Task: estimate the r2SCAN+rVV10 result for CuAl2SbO6 in P-1 (no spin).
Answer: density ρ 5.46 g cm⁻³ and cohesive energy of the solid 5.46 eV per atom

Task: estimate the r2SCAN+U result for cobaltous fluoride (CoF2) in Pbcn, No. 60.
Answer: density ρ 4.64 g cm⁻³ and signed distance to the hull of all other phases (positive above) 14 meV atom⁻¹
In experiments on CoF2 (P42/mnm), the density is 4.46 g/cm³ (298 K).

Q: What does DFT (r2SCAN) give for AcAlO3 in Pm-3m, No. 221?
A: The density ρ is 8.71 g cm⁻³, the signed distance to the hull of all other phases (positive above) is -111 meV atom⁻¹ and the cohesive energy of the solid is 6.72 eV per atom.

Q: What does DFT (r2SCAN) give for InB in P2/m?
A: The density ρ is 6.07 g cm⁻³, the cohesive energy of the solid is 4.24 eV per atom and the density of states at the Fermi level is 0.25 per eV per atom.

Q: What does r2SCAN+U give for ZnNi2ZrO5 in Pmma, No. 51?
A: The density ρ is 5.90 g cm⁻³ and the signed distance to the hull of all other phases (positive above) is 73 meV atom⁻¹.

Task: estimate the DFT (r2SCAN) result for LuMn2Ge2 in I4/mmm, No. 139.
Answer: density ρ 8.28 g cm⁻³, signed distance to the hull of all other phases (positive above) -18 meV atom⁻¹, cohesive energy of the solid 4.21 eV per atom and density of states at the Fermi level 0.62 per eV per atom

Task: estimate the r2SCAN+rVV10 result for FeInTe2 in Fdd2, No. 43.
Answer: density ρ 5.87 g cm⁻³, signed distance to the hull of all other phases (positive above) 187 meV atom⁻¹ and cohesive energy of the solid 3.25 eV per atom

Q: What does DFT (r2SCAN) give for CaCo3O6 in Cmcm, No. 63?
A: The density ρ is 4.71 g cm⁻³, the signed distance to the hull of all other phases (positive above) is -23 meV atom⁻¹, the cohesive energy of the solid is 5.07 eV per atom and the density of states at the Fermi level is 0.23 per eV per atom.

Q: What does r2SCAN+rVV10 give for IrAsS3 in P63mc, No. 186?
A: The density ρ is 6.58 g cm⁻³, the signed distance to the hull of all other phases (positive above) is 210 meV atom⁻¹ and the cohesive energy of the solid is 4.20 eV per atom.

Q: What does DFT (r2SCAN) give for strontium diiodide (SrI2) in Pbca, No. 61?
A: The density ρ is 4.43 g cm⁻³, the signed distance to the hull of all other phases (positive above) is 9 meV atom⁻¹ and the cohesive energy of the solid is 3.38 eV per atom.
When it is measured, the density is 4.437 g/cm³ and the cohesive energy is 234.3 kcal/mol (298 K).

Task: estimate the DFT (r2SCAN) result for Fe8B15C in P1, No. 1.
Answer: density ρ 6.07 g cm⁻³, signed distance to the hull of all other phases (positive above) 164 meV atom⁻¹, cohesive energy of the solid 5.78 eV per atom and density of states at the Fermi level 0.06 per eV per atom

Q: What does DFT (r2SCAN) give for Sc3AlN4 in Pmn21, No. 31?
A: The density ρ is 4.04 g cm⁻³, the signed distance to the hull of all other phases (positive above) is 41 meV atom⁻¹ and the cohesive energy of the solid is 6.36 eV per atom.

Task: estimate the r2SCAN+rVV10 result for Hf2VMn3 in P63/mmc, No. 194.
Answer: density ρ 10.34 g cm⁻³, signed distance to the hull of all other phases (positive above) 4 meV atom⁻¹, cohesive energy of the solid 4.99 eV per atom and density of states at the Fermi level 0.61 per eV per atom

Q: What does DFT (r2SCAN) give for Mg11Ni2Mn7Ge10O40 in R-3m, No. 166?
A: The density ρ is 4.88 g cm⁻³, the signed distance to the hull of all other phases (positive above) is 22 meV atom⁻¹ and the cohesive energy of the solid is 5.13 eV per atom.

Q: What does r2SCAN+U give for GaTi3O6 in P-1, No. 2?
A: The density ρ is 4.27 g cm⁻³ and the signed distance to the hull of all other phases (positive above) is 128 meV atom⁻¹.

Q: What does DFT (PBEsol) give for Sc6Ga2BC in Fm-3m?
A: The density ρ is 3.94 g cm⁻³, the signed distance to the hull of all other phases (positive above) is 123 meV atom⁻¹ and the density of states at the Fermi level is 0.71 per eV per atom.

Q: What does DFT (r2SCAN) give for BaBiCuF7 in Pna21, No. 33?
A: The density ρ is 6.31 g cm⁻³, the signed distance to the hull of all other phases (positive above) is 26 meV atom⁻¹ and the cohesive energy of the solid is 4.29 eV per atom.

Q: What does DFT (r2SCAN) give for Ti5C2S in C2/m, No. 12?
A: The density ρ is 4.71 g cm⁻³, the signed distance to the hull of all other phases (positive above) is 13 meV atom⁻¹, the cohesive energy of the solid is 6.21 eV per atom and the density of states at the Fermi level is 0.53 per eV per atom.

Q: What does DFT (r2SCAN) give for In4AsS3 in I4/mmm, No. 139?
A: The density ρ is 5.86 g cm⁻³, the signed distance to the hull of all other phases (positive above) is 122 meV atom⁻¹, the cohesive energy of the solid is 3.17 eV per atom and the density of states at the Fermi level is 0.34 per eV per atom.

Task: estimate the r2SCAN+rVV10 result for NbCo2CdP3 in Pm, No. 6.
Answer: density ρ 6.93 g cm⁻³, signed distance to the hull of all other phases (positive above) 58 meV atom⁻¹, cohesive energy of the solid 4.67 eV per atom and density of states at the Fermi level 0.39 per eV per atom

Q: What does r2SCAN+U give for ScCrF5 in P4/nmm, No. 129?
A: The density ρ is 2.89 g cm⁻³ and the signed distance to the hull of all other phases (positive above) is 195 meV atom⁻¹.

Q: What does r2SCAN+U give for ZrV2O4 in Fd-3m, No. 227?
A: The density ρ is 5.06 g cm⁻³.

Task: estimate the r2SCAN+rVV10 result for Cd33Br64 in R-3, No. 148.
Answer: density ρ 5.61 g cm⁻³, signed distance to the hull of all other phases (positive above) 99 meV atom⁻¹ and cohesive energy of the solid 2.37 eV per atom

Q: What does r2SCAN+U+rVV10 give for Co2ClF3 in P-1, No. 2?
A: The density ρ is 4.12 g cm⁻³ and the signed distance to the hull of all other phases (positive above) is 28 meV atom⁻¹.